Simulation summary

CsCl-type RuV (110) surface, 4.2 Å thick film | GGA-PBEsol | computed energy band gap: 0.00 eV [lab value: bulk RuV (CsCl type, Pm-3m): band gap = 0 eV (a metal, no gap)]
delafossite LaCuO2 [R-3m] | PBEsol0 | computed energy band gap: 4.62 eV
TaHfCN (11-20) surface [P3m1, No. 156], 4.6 Å thick film | GGA-PBEsol | E_vac − E_F: 3.93 eV
Pt4ZrS5Se5 [Cm, No. 8], sheet, 2-layer slab | HSE06+D3(BJ) (remark: doubtful) | ionization potential (IP): 6.01 eV